Simulation summary

| crystal | symmetry | case | experiment | theory | remark | result |
|---|---|---|---|---|---|---|
| TiMoN2 | P-6m2 | - | - | PET-MAD-S 1.6 (machine-learned potential) | - | V/N 10 Å³ per atom |
| SrLa | - | (11-20) film, about 12 Å thick, with Ca for the outermost Sr | - | revPBE | - | work function 1.6 eV |
| ReCoP (0 1 0) surface | Pnma | 5.7 Å slab | - | DFT-LDA | doubtful: it includes the strain energy of another functional's geometry | γ_surf 3.0 J/m² |
| sodium yttrium chloride (11-20) surface | R-3 | 14.1 Å slab | - | HSE06@PBE | - | calculated min. direct gap 6.073 eV |
| Ca2AgSi | Amm2 | - | - | GGA-PBE | - | wavenumber of the lowest-lying optical phonon at the Brillouin zone centre (negative if imaginary) 112.6 cm-1 |
| ordered ZnSe0.25S0.75 | P-43m | - | - | PBE+D3 | - | formation energy from the elements -0.8 eV per atom |
| Cd3SeTe2 | Imm2 | (010) surface, 13.8 Å film | - | GGA-PBE | - | IP 5.4 eV |
| β-FeB | Pnma | (001) surface, 4.0 Å film | FeB (Pnma): work function 3.6 eV | DFT-LDA | - | work function 5.1 eV |
| HfZr | P-6m2 | (11-20) surface, 4.8 Å film | - | AM05 | - | work function 2.6 eV |
| WAlN2 | P3m1 | - | - | GGA-PBE | - | density of states N(E) averaged over approximately E_F ± 0.4 eV 0.557 states/eV per atom |
| ScYN2 | P3m1 | Ca substituting for Sc (site 2 of 3), 1 in 9 | - | GGA-PBE | - | substitutional energy 2.9 eV |
| IrCoSi4 | R-3m | - | - | GGA-PBE | - | density of states N(E) averaged over approximately E_F ± 0.2 eV 0.339 states/eV per atom |
| BaSr2Zr2SnO9 | Cmmm | - | - | GGA-PBEsol | - | effective mass of electrons 0.52 m0 |
| Ge7Si5 | P3m1 | B_Si center (site 2 of 5), on 1 of 15 sublattice sites | - | RPBE | - | calculated widest DOS gap near the Fermi level E_F 0.422 eV; calculated HOMO-LUMO gap 0.000 eV |
| zinc chloride | R-3m | free-standing 2D crystal, layer count 1 | - | RPBE+D3+U | - | IP 7.9 eV |
| ordered Hf0.8Zr0.2C (1 1 0) surface | C2/m | 9.3 Å slab | - | r²SCAN | doubtful: it includes the strain energy of another functional's geometry | γ_surf 3.8 J/m² |